Computed values

Compound; System; Theory; Remark; Mean Born dynamical charge of strontium in the a direction [e]; avg. Sr Born effective charge (BEC, bb component) [e]; avg. Sr Born effective charge (BEC, cc component) [e]; Mean Born dynamical charge of titanium in the a direction [e]; avg. Ti Born effective charge (BEC, bb component) [e]; avg. Ti Born effective charge (BEC, cc component) [e]
Ruddlesden-Popper Sr5Ti4O13 with 2 Al for Ti and 1 O vacancy in 2 formula units; lowest arrangement found, stress-free, space group C2, the ideal Ruddlesden-Popper cell's axes a ≤ b; PBEsol on r²SCAN+rVV10 geometries; not checked against measurements; 2.43; 2.43; 2.69; 6.61; 6.61; 6.09